{"formula": "Hg8Cd3VTe12", "sg": "P1", "xc": "r2SCAN+rVV10", "crystallographic density Dx [g/cm^3]": 7.11, "formation energy ΔEcp relative to the most competing phases [meV/atom]": 48, "cohesive energy (E_coh) [eV per atom]": 2.12}
{"formula": "Zr6N5", "sg": "C2/m", "xc": "DFT (r2SCAN)", "crystallographic density Dx [g/cm^3]": 7.08, "formation energy ΔEcp relative to the most competing phases [meV/atom]": 6, "cohesive energy (E_coh) [eV per atom]": 7.07, "density of states at the Fermi energy [per eV per atom]": 0.40}
{"formula": "Fe2Co3Ge", "sg": "P-3m1", "xc": "DFT (r2SCAN)", "crystallographic density Dx [g/cm^3]": 8.65, "formation energy ΔEcp relative to the most competing phases [meV/atom]": 1, "cohesive energy (E_coh) [eV per atom]": 4.76, "density of states at the Fermi energy [per eV per atom]": 0.20}
{"formula": "CaRhO3", "sg": "Cmcm", "xc": "DFT-PBEsol", "crystallographic density Dx [g/cm^3]": 5.81, "formation energy ΔEcp relative to the most competing phases [meV/atom]": -26, "density of states at the Fermi energy [per eV per atom]": 0.35}
{"formula": "BiScO4", "sg": "Cmmm", "xc": "DFT (r2SCAN)", "crystallographic density Dx [g/cm^3]": 6.83, "formation energy ΔEcp relative to the most competing phases [meV/atom]": 24, "cohesive energy (E_coh) [eV per atom]": 5.06}
{"formula": "LuNiGa", "sg": "Pnma", "xc": "DFT (r2SCAN)", "crystallographic density Dx [g/cm^3]": 10.01, "formation energy ΔEcp relative to the most competing phases [meV/atom]": -33, "cohesive energy (E_coh) [eV per atom]": 4.61, "density of states at the Fermi energy [per eV per atom]": 0.55}
{"formula": "DyTl3", "sg": "Pm-3m", "xc": "DFT (r2SCAN)", "crystallographic density Dx [g/cm^3]": 12.27, "formation energy ΔEcp relative to the most competing phases [meV/atom]": -22, "density of states at the Fermi energy [per eV per atom]": 0.47}
{"formula": "Co2FeO4", "sg": "Imma", "xc": "r2SCAN+U", "crystallographic density Dx [g/cm^3]": 5.57, "formation energy ΔEcp relative to the most competing phases [meV/atom]": 29}